Simulation summary

With DFT-HSE06, we obtain for Se on a lattice site (Se_C) in cubic C (space group Fd-3m) (charge -1, spin 1/2, about Cs symmetry, nucleus: Se with 4 C at 1.84 to 1.87 Å, part of the defect and with the most spin) (remark: this charge is never the stable one; probably depends on the cell's size; the isotropic part lacks core polarization; in a test radical the isotropic part was over 25% off the all-electron value) an isotropic ⁷⁷Se hyperfine coupling a of 10.8 MHz and an axial ⁷⁷Se hyperfine coupling b (A∥ = a + 2b) of 131 MHz.
Calculations on a complex of a Si dopant on a Hf site and a Sc dopant on a Hf site (Si_Hf–Sc_Hf) in monoclinic HfO2 (space group P21/c) (charge 0, spin 1/2, about C1 symmetry, nucleus: Hf with 7 O at 2.05 to 2.24 Å, 3.1 Å from the atom with the most spin) with r2SCAN on HSE06 geometries (remark: a lower, rearranged state exists; the isotropic part lacks core polarization) yield an isotropic ¹⁷⁷Hf hyperfine coupling a of -9.35 MHz and an axial ¹⁷⁷Hf hyperfine coupling b (A∥ = a + 2b) of -0.45 MHz.
Calculations on gaseous Ti(OH) (name: hydroxotitanium) with G0W0@ωB97X-D3(BJ)//ωB97X-D3(BJ) (remark: not checked against measurements; a ground state's spin is unsure) yield a binding energy of occupied level 1 (counted from the highest, with levels of like energy grouped) of 6.6 eV, a binding energy of occupied level 2 (counted from the highest, with levels of like energy grouped) of 7.1 eV, a binding energy of occupied level 3 (counted from the highest, with levels of like energy grouped) of 7.3 eV, a binding energy of occupied level 4 (counted from the highest, with levels of like energy grouped) of 11.1 eV, a binding energy of occupied level 5 (counted from the highest, with levels of like energy grouped) of 11.3 eV and a binding energy of occupied level 6 (counted from the highest, with levels of like energy grouped) of 15.7 eV.
Calculations on substitutional N on an O site near the amorphous Al2O3/amorphous InGaZn4O7 interface (2.2 Å into the amorphous InGaZn4O7 from interface 1, at a site bonded to 4 Zn) with DFT-HSE06 (remark: one site in one model; includes a wider rearrangement of the stack; this method missed its lab check; includes rebonding) yield a mass-weighted displacement ΔQ between the charge states (+4/0) of 31.3 amu^½ Å.
Calculations on the reaction Mn(Me2amd)* + Cl* + H(Me2amd)(g) → Mn(Me2amd)2* + HCl(g) (Me2amd = N,N'-dimethylacetamidinate) at a top Mn atom (originally bonded to 5 Cl) on MnCl2(10-14) (1.58 nm² cell) with rev-vdW-DF2//r2SCAN+rVV10 (remark: not checked against measurements) yield a reaction energy of the ligand's uptake of 0.51 eV.
With LAK on r2SCAN geometries, we obtain for Zn2SnO4 (P4122) with a 3.12% Ti fraction on the Zn sublattice (7.7×10²⁰ cm⁻³) (periodic array of neutral dopants, site beside 6 O, at the undoped r2SCAN lattice, no spin-orbit coupling) (remark: not checked against measurements) a Fermi level above the conduction band edge of 0.935 eV.
With r2SCAN+rVV10, we obtain for the reaction GaCl3(g) → GaCl2* + Cl* (dissociative adsorption; GaCl2 goes to the Ga atom and Cl to the As atom) at two top atoms that face each other across a trough (bare Ga and bare As) on clean GaAs (110) (1.35 nm² cell) a Bader charge of the reacting As atom at the transition state of -0.37 e and a Bader charge of the reacting Cl atom at the transition state of -0.50 e.
With PBE0-D3(BJ)//ωB97X-D3(BJ), we obtain for the gas-phase ligand exchange Ti(N(CH3)2)3Cp + SiH2Cl2 → Ti(N(CH3)2)2CpCl + SiH2ClN(CH3)2 (remark: not checked against measurements) an activation enthalpy at 298 K (from separated reactants, singlet path) of 19.0 kJ/mol.
With DFT-r2SCAN, we obtain for an In atom (bonded to 5 O; 3.60 Å from the defect) at an O vacancy (charge +2; the missing O was bonded to 4 In; nearest metals In at 2.2 Å, In at 2.6 Å, In at 2.7 Å, In at 2.8 Å and In at 3.6 Å) in amorphous In2O3 (remark: not checked against measurements; a learned potential made the glass; includes a lasting rearrangement of the glass; without the cell's charged background, about 0.2 eV higher per unit of positive charge; with the core hole its sign may differ) an initial-state In 1s binding-energy shift (relative to its element's mean in the defect-free film) of 0.10 eV and an initial-state In 1s binding-energy shift (relative to the same atom without the defect) of -0.08 eV.
Calculations on the band of the bend of OH bonded to Si (mixed with the Si-O stretch of OH bonded to Si; motion of the slab's own bonds; the 3rd highest in wavenumber of 3 such; 2 modes per cell) at the reacting site before the step O-H* + SiMe3(OMe) → O-SiMe2(OMe)* + CH4 on a-SiO2 with 4.1 surface OH sites per nm² (1.5 nm² cell) with r2SCAN+rVV10 (remark: such values missed their lab check in r2SCAN+rVV10; one small patch, and a learned potential made the glass) yield a harmonic wavenumber of the band's lowest mode of 848 cm-1, a harmonic wavenumber of the band's highest mode of 878 cm-1, a harmonic wavenumber (as seen by a field normal to the surface) of 854 cm-1 and a harmonic wavenumber (as seen by a field parallel to the surface) of 864 cm-1.
With DFT-r2SCAN, we obtain for a freestanding 0.68 nm thick membrane with (112) surface orientation, made of tetragonal NbAs (niobium arsenide) (space group I41md) (6 atomic layers, unlike faces with the top one Nb-terminated, with 3.2 N atoms/nm² adsorbed in an ordered layer on the top face) (remark: magnetic here, unlike the bulk, perhaps spuriously) a relaxed interlayer spacing (layers 1 and 2 from the top) of 0.390 Å, a relaxed interlayer spacing (layers 2 and 3 from the top) of 1.976 Å and a relaxed interlayer spacing (layers 3 and 4 from the top) of 0.320 Å.
With HSE06 on r2SCAN geometries, we obtain for a Ga atom (bonded to 4 O at 1.83 to 1.89 Å) (the lower in coupling of 2 such) in amorphous ternary oxide containing gallium and zinc in a mole ratio of 1 to 2 (defect-free, quenched sample 5) (remark: such values missed their lab check; a learned potential made the glass) a quadrupole coupling C_Q of ⁷¹Ga of -7.4 MHz.
Calculations on the band of the bend of SiH bonded to Ge and two Si (2 modes per cell) at the reacting site after the step AsH3(g) → AsH2* + H* (at two bonded surface atoms (bare Ge and bare Ge)) on Si(110) covered with hydrogen except at the reacting site (1.3 nm² cell) with DFT-PBEsol (remark: the product may have lower forms) yield a harmonic wavenumber (intensity-weighted mean) of 591 cm-1.
Calculations on an In atom (bonded to 5 O and 1 H; to 6 O without the defect; 2.32 Å from the defect) at an O vacancy holding one H (charge +1; as H on metal; the missing O was bonded to 3 In and 1 Ga; nearest metals Ga at 1.8 Å, In at 2.2 Å, In at 2.3 Å, In at 2.8 Å and Ga at 3.4 Å) in amorphous ternary oxide containing indium and gallium in a mole ratio of 3 to 1 with LAK on r2SCAN geometries (remark: such values missed their lab check, which had only other elements; a learned potential made the glass) yield a quadrupole coupling C_Q of ¹¹⁵In of 182 MHz.
Calculations on the elementary step CH3OH* → CH3* + OH* over Mo(321) at a PhEt precoverage of 1.2 per nm² (1.67 nm² cell, PhEt: ethylbenzene) with optB88-vdW//rev-vdW-DF2 (remark: the same calculation in rev-vdW-DF2 missed its lab check on clean surfaces' barriers) yield an activation barrier from the adsorbed reactant of 0.77 eV and a reverse activation barrier from the separately adsorbed products of 3.15 eV.
With optB88-vdW//rev-vdW-DF2, we obtain for the reaction CH4* → CH3* + H* on Si/Ti-terminated Ti5Si3(0001) (remark: not checked against measurements; the program warned about an electronic state) a reaction energy (each species adsorbed separately) of -1.79 eV.
With harmonic transition-state theory on optB88-vdW//rev-vdW-DF2, we obtain for Si3H8* → SiH3SiHSiH3* + H* on the Si-terminated Mo5Si3(110) surface (remark: the same calculation in rev-vdW-DF2 missed its lab check on barriers; it probably has a faster way to split; a reactant or product has no intact minimum) a log10 of the backward rate constant in s⁻¹ (300 °C, per site at unit coverages) of 1.3.
With r2SCAN+rVV10, we obtain for one Ca atom on free-standing monolayer 1T-HfS2 with two S vacancies, one in each face and as close as they can be (remark: not checked against measurements) a barrier to pass through the sheet from where it lands of 2.17 eV.
With r2SCAN+rVV10//rev-vdW-DF2, we obtain for the bond scission of adsorbed BH2F that gives BH2* and F* on rhodium (100) (remark: the same calculation in rev-vdW-DF2 missed its lab check; the path may rise further; only an estimate, as no saddle converged; further bonds break past the saddle) an activation barrier from the adsorbed reactant of 0.01 eV and an energy of the transition state relative to the gas-phase reactant of -0.13 eV.
With ωB97M-V/C-PCM//B3LYP-D4 with no outer waters and a literature proton hydration energy, we obtain for the aqueous equilibrium [Sr(C2HO4)(H2O)6]⁺ ⇌ [Sr(C2O4)(H2O)6] + H⁺ (ligand, in any protonation state: oxalate) (remark: the same calculation in ωB97M-V/SMD missed its lab check) a pKa at 25 °C of 6.5.
Calculations on the etch step (*Ge)2(*GeH)Ge(OH) + H2O(g) + H2O(g) → (*Ge)2Ge(OH)2 + *GeH2 + H2O(g) (H2O breaking the Ge-Ge dimer bond, with a second H2O as the proton's relay) on Ge(100)-(2×1), with one H on each dimer atom (1.28 nm² cell) with HSE06-D3(BJ)//r2SCAN+rVV10 with a ωB97M-V cluster correction (remark: r2SCAN+rVV10 missed its lab check on barriers) yield an activation barrier (from the adsorbed state) of 1.33 eV, a transition-state energy (relative to the separated reactants) of 0.46 eV and a reverse barrier (from the adsorbed products) of 1.06 eV.
With PBEsol on HSE06 geometries, we obtain for a complex of a vacancy on the N sublattice and antisite B on the N sublattice (V_N–B_N) in h-BN (at the measured lattice, charge 0, spin 1/2, about Cs symmetry, nucleus: B with 2 N at 1.39 to 1.40 Å, 2.71 Å from the atom with the most spin) an isotropic ¹¹B hyperfine coupling a of -7.12 MHz, an axial ¹¹B hyperfine coupling b (A∥ = a + 2b) of 0.48 MHz, a quadrupole coupling eQVzz/h of ¹¹B of -4.15 MHz and a net spin on the atom (in its Voronoi cell) of 0.003 electrons.
Calculations on a Ga atom (bonded to 4 O; 3.63 Å from the defect) at an O vacancy (charge +2; the missing O was bonded to 2 Ga and 1 Zn; nearest metals Ga at 2.1 Å, Zn at 2.6 Å, Zn at 3.0 Å, Ga at 3.3 Å and Zn at 3.4 Å) in amorphous ternary oxide containing gallium and zinc in a mole ratio of 1 to 5 with DFT-r2SCAN (remark: not checked against measurements; a learned potential made the glass; without the cell's charged background, about 0.2 eV higher per unit of positive charge; with the core hole its sign may differ) yield an initial-state Ga 1s binding-energy shift (relative to its element's mean in the defect-free film) of 0.10 eV and an initial-state Ga 1s binding-energy shift (relative to the same atom without the defect) of 0.07 eV.
With ωB97M-V/SMD//B3LYP-D4, we obtain for the reaction of HF with Ge(OH)3–SiH3 (model compound for SiGe) that cleaves the Ge–Si linkage in aqueous solution (3 further explicit waters, etchant at 1 mol/L, associative path) (remark: this method missed its lab check) a Gibbs energy of the reactant complex relative to the separated reactants (25 °C) of 17.7 kJ/mol.
Calculations on one N atom on free-standing graphene with one divacancy (V2) (where it lands) with RPBE-D3(0) on r2SCAN+rVV10 geometries (remark: bonds of the sheet break open; the spin state depends on the k-mesh) yield a net spin moment of 0.00 μB.
With DFT-r2SCAN, we obtain for a freestanding 0.63 nm thick membrane with (01-12) surface orientation, made of trigonal Pt-Al compound Pt2Al3 (space group P-3m1) (9 atomic layers, 300 K, current along [01-1-1]) (remark: not checked against measurements) a ballistic conductance per width (Fermi level shifted by -0.2 eV) of 3.91 G₀/nm, a ballistic conductance per width (Fermi level shifted by -0.1 eV) of 3.71 G₀/nm, a ballistic conductance per width (Fermi level shifted by +0.1 eV) of 2.75 G₀/nm and a ballistic conductance per width (Fermi level shifted by +0.2 eV) of 2.20 G₀/nm.
With RPBE, we obtain for an fcc Cu bicrystal with substitutional Sc at its Σ5 (310)[001] symmetric tilt boundary (one Sc atom per 0.20 nm² of boundary, pulled along its normal at 0 K with the lateral lattice held, 40-site bicrystal 3.6 Å across at its narrowest with boundaries 12 Å apart) (remark: not checked against measurements) a change in the ideal tensile strength from the clean boundary's of 16.8 %.
With r2SCAN+rVV10, we obtain for one Ti atom on free-standing single-layer trigonal-prismatic (1H) MoS2 with one top-face S vacancy, at 4% biaxial tensile strain (where it lands from above) a Bader charge of Ti of 1.18 e, a Hirshfeld moment of Ti of 0.00 μB, a net spin moment of 0.0 μB, a shortest Ti-Mo distance of 2.55 Å and a shortest Ti-S distance of 2.69 Å.
Calculations on Ni(cyclo[CCHCHCHCH])(NO) adsorbed on Ni/Si-terminated NiSi(010) (axes b < a < c) with rev-vdW-DF2 (remark: an adsorbate's ring lies on the surface, and has nearly left its metal) yield a longest C-C bond length within the adsorbate of 1.51 Å, a Ni-C bond length within the adsorbate of 2.33 Å, a Ni-N bond length within the adsorbate of 1.82 Å and a N-O bond length within the adsorbate of 1.48 Å.
Calculations on the homogeneous gas-phase protolytic reaction between WOFI3 and HI producing WOI4 and HF with ωB97X-D3(BJ) yield a W-I distance (new bond in the first product) of 2.63 Å, a W-I Mayer bond order (new bond in the first product) of 1.11, a Hirshfeld charge on the W in the first product of 0.48 e, a H-F distance (new bond in the second product) of 0.93 Å and a H-F Mayer bond order (new bond in the second product) of 0.97.
Calculations on an O vacancy with added N near the Al2SiO5/GaN(0001) interface (0.8 Å into the amorphous Al2SiO5 from interface 1, the Ga face, (0001), of GaN against Al2SiO5) with DFT-HSE06 (remark: one site in one model) yield a net spin moment (charge state 0) of 1 μB, a length of the N atom's shortest bond, to Al (charge state 0) of 1.875 Å, an intrinsic atomic orbital (IAO) charge of the N atom (charge state 0) of -0.68 e and a largest Hirshfeld spin of one atom, on N (charge state 0) of 0.77 μB.
With DFT-r2SCAN, we obtain for an O atom (bonded to 1 In and 2 Ga; 2.72 Å from the defect) at an O vacancy holding two H (charge 0; as two H on metals; the missing O was bonded to 3 Ga and 1 Zn; nearest metals Ga at 1.7 Å, Ga at 2.0 Å, Ga at 2.4 Å, Zn at 2.7 Å and Ga at 3.5 Å) in non-crystalline In–Ga–Zn oxide with [In]:[Ga]:[Zn] = 1:4:1 (remark: not checked against measurements; a learned potential made the glass; with the core hole its sign may differ) an initial-state O 1s binding-energy shift (relative to its element's mean in the defect-free film) of 0.12 eV and an initial-state O 1s binding-energy shift (relative to the same atom without the defect) of 0.23 eV.